Calculated properties

Q: What does HSEsol give for a nearest-neighbor B_{Si}–Ni_{i} pair in silicon-I (most stable configuration of each charge state)?
A: The lowest diagonal component of the elastic dipole tensor in its principal axes, for charge state -1 and a Fermi level at the valence band edge (positive if it swells the crystal) is -9.7 eV, the second-largest principal value of the elastic dipole tensor P_ij at q = -1 with the Fermi level at the valence band edge (positive sign for expansion) is -9.7 eV and the largest principal value of the elastic dipole tensor in charge state -1 with the Fermi level at the VBM (positive for lattice expansion) is -9.1 eV.

Q: What does LC-ωPBE-D3(BJ)/SMD//B3LYP-D4 give for the scission of the Si-N bond of Si(NHSiH3)2(OH)-NHSiH3 (a Si3N4 model cluster) by OH⁻ in aqueous solution (3 additional explicit water molecules, 1 M etchant, associative mechanism) (remark: this method missed its lab check)?
A: The ΔG(separated reactants → reactant complex) at 25 °C is -6.6 kJ/mol, the G(TS1) − G(separated reactants) for Si–O formation at 25 °C is 55.5 kJ/mol, the free energy of intermediate 1 (adduct) at 25 °C with respect to the separated reactants is 27.5 kJ/mol, the Gibbs energy ΔG of transition state 2 (transfer of hydrogen) relative to the infinitely separated reactants at 25 °C is 55.6 kJ/mol, the Gibbs free energy of the second intermediate (adduct) relative to the separated reactants at 25 °C is 57.4 kJ/mol and the relative Gibbs energy of the post-reaction complex (25 °C, separated reactants as zero) is -29.3 kJ/mol.

Task: estimate the LC-ωPBE-D3(BJ)/SMD//B3LYP-D4 result for the HF-facilitated reaction of water with Si(SiH3)2(OH)-SiH3 (a silicon cluster model) that breaks the Si–Si bond in aqueous solution (3 additional explicit water molecules, 1 M etchant, associative mechanism) (remark: this method missed its lab check).
Answer: overall free-energy barrier ΔG‡ (25 °C, largest climb from the reactants or any earlier minimum) 140.8 kJ/mol and log₁₀(k_TST/s⁻¹) per bond (25 °C, [etchant] = 1 M) -11.9

Task: estimate the ωB97M-V//ωB97X-D3(BJ) result for gaseous BO(OH) (name: hydroxooxoboron).
Answer: contribution of oxygen 2p atomic orbitals to the molecular orbital that loses an electron on vertical ionization 91 %, contribution of boron 2p atomic orbitals to the molecular orbital that loses an electron on vertical ionization 7 % and r_rms of the orbital vacated on vertical ionisation 1.3 angstrom

Q: What does RPBE give for diffusion of the Al vacancy along the coincidence interface of RuAl(110) with Si-terminated 3C-SiC(111) (matched at 13:20 surface cells, rotated by 16.1°, SiC strained by 0.8% and -1.3%) (remark: the same calculation in r2SCAN missed its lab check; an idealized interface; not relaxed in its magnetic state)?
A: The lowest activation energy for migration along the boundary minus that in the bulk is 0.01 eV and the migration barrier in the easiest direction minus the bulk's, plus the segregation energy is -1.35 eV.

Q: What does B2GP-PLYP-D3(BJ)//ωB97X-D3(BJ) give for gaseous GaFCl2 (name: dichlorofluorogallium)?
A: The vertical ionization potential is 12.24 eV.

Task: estimate the PBE0-D3(BJ) on r2SCAN+rVV10 geometries result for the reaction Al-O + HF → Al-F + H-O of one molecule with one Al-O bond in Al2SiO5 glass (one typical bond, r = 1.8 Å, θ(Al–O–Al) = 123°/127° to it, nearest neighbors of attacked Al: 4 O, of leaving O: 3 Al) (remark: the same calculation in r2SCAN+rVV10 missed its lab check on reaction energies; a learned potential made the glass; other bonds change too; the search is unsure in glasses with a metal; the molecule falls apart with no barrier; the attacked bond doesn't fully break).
Answer: overall reaction energy from the free gas molecule and guest-free glass to the product (negative if downhill) 0.21 eV

Q: What does r2SCAN with HSE06 band edges give for Cl_{O} in ZrSiO4 (zirconium silicate) (I41/amd) (remark: this method missed its lab check on levels)?
A: The zero-phonon energy for hole capture at a centre of charge -1 is 4.70 eV, the lattice reorganization energy λ (h⁺ capture, initial q = -1) is 1.59 eV, the avg. phonon energy (h⁺ capture at q = -1) is 82 meV, the lower bound on the Huang–Rhys factor S for hole capture in charge state -1 is 19.4, the ΔE_b (classical, nonradiative hole capture, q = -1) is 1.53 eV and the PL band width W(300 K) for hole capture by the -1 state is 0.89 eV.

Q: What does r2SCAN meta-GGA give for a Ga atom (with a share of the trapped electrons; neighbours O at 1.88, 1.89 and 2.04 Å; nearest metal Zn at 2.87 Å; 1.6 Å from the defect) at an O vacancy (charge 0; the missing O was bonded to 1 In, 2 Ga and 1 Zn; nearest metals Ga at 1.6 Å, In at 2.1 Å, Ga at 2.2 Å, Zn at 2.5 Å and Ga at 2.9 Å) in InGaZnO4 in a low-density amorphous state at 4.75 g/cm³ (remark: a learned potential made the glass)?
A: The change in s-orbital occupation in the atomic sphere relative to the same atom in the defect-free structure is 0.15.

Q: What does PBEsol on r2SCAN+rVV10 geometries give for bulk t-PbTiO3 (P4mm) (at -3% biaxial strain in its (001) plane) (remark: not checked against measurements)?
A: The optical permittivity normal to (001) is 6.36.

Q: What does B2GP-PLYP-D3(BJ)//ωB97X-D3(BJ) give for the Cl⁻ + InCl2⁺ ion-pair channel of gas-phase InCl3 under electron impact (remark: not checked against measurements)?
A: The thermochemical onset at 0 K is 8.21 eV.

Q: What does transition-state theory on rev-vdW-DF2//r2SCAN+rVV10 give for the reaction RuO4 → RuO4* (in which the surface's Si-N bond parts) at a full inhibitor layer of butyltrihydroxysilane (bound by Si(nBu)(OH)3 + NH2* → SiC4H11O3* + NH3; 3.4 per nm²), less one molecule per cell, on a-Si3N4 surface bearing 4.3 NH2 groups and 4.3 NH groups per nm² (in-plane cell area 1.16 nm², pressure of the gas 10 Pa) (remark: not checked against measurements; a structure isn't fully relaxed; from a constrained structure, not a true saddle; its edge-sharing tetrahedra may be unusually reactive; one patch of a glass that a learned potential made; other bonds change too; the reference layer relaxed to a lower form; the slab has a lower form; with estimated vibrations)?
A: The log10 of the surface reaction rate constant relative to the adsorbed state, k in s⁻¹, T = 250 °C is -31.4.

Task: estimate the scalar-relativistic r2SCAN result for an isolated pair of neutral Si and Ru atoms (lowest electronic state found, the interaction energy over the bare nuclei's repulsion) (remark: not checked against measurements).
Answer: screening function of the repulsive pair potential at 0.5 Å 0.0652, screening function of the repulsive pair potential at 0.6 Å 0.0446, screening function of the repulsive pair potential at 0.7 Å 0.0316, screening function of the repulsive pair potential at 0.8 Å 0.0227, screening function of the repulsive pair potential at 0.9 Å 0.0160 and screening function of the repulsive pair potential at 1 Å 0.0110

Task: estimate the HSE06 hybrid DFT result for an O vacancy (charge +1; the missing O was bonded to 2 Ga and 2 Zn; nearest metals Ga at 1.8 Å, Ga at 1.9 Å, Zn at 2.5 Å, Zn at 2.7 Å and Zn at 3.3 Å) in amorphous In-Ga-Zn oxide (In:Ga:Zn = 1:1:4) (remark: not checked against measurements; a learned potential made the glass; it may ionize in a larger cell).
Answer: E(q) − [E(q+1) + E(q−1)]/2 (positive means charge state q is never stable) 0.82 eV

Task: estimate the scalar-relativistic LDA result for an isolated system of one neutral sodium atom and one neutral rubidium atom (b = 0 trajectory on the lowest electronic state found, as a function of relative translational energy) (remark: not checked against measurements).
Answer: minimum interatomic separation R_min in a collision at 1000 eV 0.4714 angstrom and minimum interatomic separation R_min in a collision at 3000 eV 0.3083 angstrom

Q: What does RPBE//r2SCAN+rVV10 give for the etch step (*O)2Si(CH3)2 + HCl(g) → (*O)SiCl(CH3)2 + *OH (HCl breaking the Si-O back bond) on amorphous SiO2 with a surface Si-CH3 density of 4.1 nm⁻² (reacting Si: initial d(Si-O) = 1.64, 1.65 Å, d(Si-C) = 1.84, 1.85 Å, 1.65 Å bond broken, 1.45 nm² supercell) (remark: not checked against measurements; one patch of a glass that a learned potential made; one site of one small amorphous model)?
A: The energy change on adsorption of the intact reactant (negative if bound) is -0.04 eV and the energy of reaction from isolated reactants to product at the most favorable site sampled is -1.13 eV.

Task: estimate the HISS result for H_i near the a-Al2O3/a-InGa3Zn2O8 interface (depth of 3.0 Å in amorphous InGa3Zn2O8 from interface 2, 1 O neighbor(s) in charge state +1, 1 Ga and 1 In neighbor(s) in charge state -1, E_F = E_VBM of a-InGa3Zn2O8, referenced to molecular H2) (remark: one site in one model; its depth differs with its charge; not checked against measurements).
Answer: ΔE_f, charge state +1 -3.83 eV

Task: estimate the r2SCAN ΔSCF on r2SCAN+rVV10 geometries result for a C atom (bonded to 3 H and C; C-C 1.51 Å) of gaseous 4-methylamino-3-penten-2-one (Hacnac) (molecule in vacuo).
Answer: C 1s binding energy (referenced to the vacuum level, calibrated to one measured line) 290.18 eV, XPS chemical shift of C 1s vs. C bonded to 4 H in CH4(g) -0.66 eV, initial-state contribution to the C 1s core-level shift relative to C bonded to 4 H in gas-phase CH4 0.10 eV and final-state component ΔE_final of the C 1s shift from C bonded to 4 H in CH4 gas -0.76 eV

Q: What does LAK on r2SCAN geometries give for an O atom (bonded to 4 In; 3.16 Å from the defect) at interstitial H (charge +1; as a hydroxyl; nearest metals In at 2.5 Å, In at 2.6 Å, In at 2.7 Å, In at 2.7 Å and In at 2.7 Å) in In2O3 in the amorphous phase (remark: such values missed their lab check; a learned potential made the glass; the sign means little, as η is near 1)?
A: The NQCC C_Q for ¹⁷O is 2.24 MHz.

Task: estimate the ωB97M-V//ωB97X-D3(BJ) result for the gas-phase dissociation SiMe3(nPr) → SiMe2(nPr) + CH3 (remark: not checked against measurements).
Answer: D_0 4.04 eV

Task: estimate the scalar-relativistic r2SCAN result for an isolated system of one neutral boron atom and one neutral iron atom (lowest electronic state found, classical scattering, repulsive part of the potential, Fe projectile on a stationary B target, lab-frame energy) (remark: not checked against measurements).
Answer: nuclear stopping cross-section S_n(E) at E = 617 eV 288 eV Å², nuclear stopping cross-section S_n(E) at E = 1850 eV 493 eV Å², nuclear stopping cross-section S_n(E) at E = 6166 eV 721 eV Å² and nuclear stopping cross-section S_n(E) at E = 18498 eV 873 eV Å²

Task: estimate the HISS result for a stack of Al2O3 on cation-terminated In0.5Ga0.5As(001) (interface 1, the upper cation-terminated (001) face of In0.5Ga0.5As against Al2O3) (remark: one small model of the interface; the alloy is an ordered stand-in; the same calculation in HSE06 missed its lab check).
Answer: hole barrier from In0.5Ga0.5As into amorphous Al2O3 (VBM of In0.5Ga0.5As minus VBM of amorphous Al2O3) 2.87 eV and ΔE_C = E_C(a-Al2O3) − E_C(In0.5Ga0.5As) 2.80 eV

Task: estimate the LAK on r2SCAN geometries result for an In atom (bonded to 5 O at 2.09 to 2.36 Å) in In-Ga-Zn oxide (amorphous, 3:1:2 metal atomic ratio) (melt-quench model no. 4, without defects) (remark: such values missed their lab check, which had only other elements; a learned potential made the glass).
Answer: ¹¹⁵In quadrupolar coupling constant C_Q -237 MHz

Q: What does r2SCAN+rVV10 give for a single Cu adatom at a B step (with a triangular microfacet), with Mg in every second site of its edge, of Cu(111) (remark: this method missed its lab check on metal adatoms; the adatom is metastable, as it's lower once it enters or rearranges the surface; the added element's arrangement is assumed)?
A: The adsorption energy at the base of the step, with respect to an isolated atom (negative means binding) is -3.762 eV.